Simulation summary

According to SevenNet-0 (machine-learned potential), CuOsO3 in R-3c, No. 167 has a formation energy of -0.75 eV per atom.